First-principles data

Task: estimate the HSE06+BSE result for KNbO6Sc2 in R3.
Answer: binding energy of the lowest direct exciton 0.902 eV, energy of the lowest bright exciton 4.285 eV and refractive index at 589 nm with excitons 2.200